Task: estimate the PBEsol result for Ta2MoN3 (R32).
Answer: bulk modulus 366 GPa

Task: estimate the HSE06 result for CrBiO4 (C2/c) (remark: doubtful: it relaxed to a cell whose proportions differ from the given one's by over 8%).
Answer: formation energy -1.42 eV/atom

Task: estimate the rVV10 result for LuGaTe3 (Cmc2_1).
Answer: shear modulus (Hill average) 13.09 GPa, Young's modulus (Hill average) 33.92 GPa and Poisson's ratio (Hill average) 0.295

Task: estimate the GW (G0W0 from HSE06) result for In6ZnGeN8 (P-42m) (cell parameters taken from Sc6ZnGeN8).
Answer: computed band gap 0.77 eV

Q: What does vdW-DF3-opt2 give for ZrAgCu4 (F-43m)?
A: The density of states within about 0.2 eV of the Fermi level is 0.554 states/eV per atom.

Q: What does BEEF-vdW give for InGa2P2As (I-4m2) (+3.6% biaxial strain in the (001) plane, other dimensions held)?
A: The energy relative to the unstrained cell is 24.45 meV/atom and the mean in-plane stress, positive in tension is 4.268 GPa.

Q: What does r²SCAN+D3(BJ) give for Hf3S5Se (Cm)?
A: The mean distance from the Hf site to its 6 nearest neighbours is 2.562 Å.

Task: estimate the PBEsol result for AgMnCdAlO4 (I-4).
Answer: volume 13.4 Å³/atom

Task: estimate the PET-OMat-S (machine-learned potential) result for NbNi2Si2 (I4/mmm) (remark: without LO-TO splitting).
Answer: highest zone-center phonon frequency 536 cm-1

Task: estimate the PBEsol result for Ni3Ag3O4 (R-3m).
Answer: net magnetic moment 0.09 μB/atom

Task: estimate the r2SCAN result for NaAgIn2S4 (I-4).
Answer: lowest optical phonon at the zone centre (negative if imaginary) 47.33 cm⁻¹

Task: estimate the WC result for Si7C (P-4m2) (+1% (001) biaxial strain).
Answer: density of states within about 0.2 eV of the Fermi level 0.045 states/eV per atom